O2 on C2H5-precovered Ru(0001) (4.9 C2H5/nm²), 1.02 nm² cell
functional: rev-vdW-DF2
remark: an adsorbed state may be short-lived; the layer has a lower arrangement that the search missed; the search may have missed a lower arrangement of the layer
d_min(O–Ru), adsorbate O to surface Ru: 2.11 Å
adsorbate O–O bond length: 1.36 Å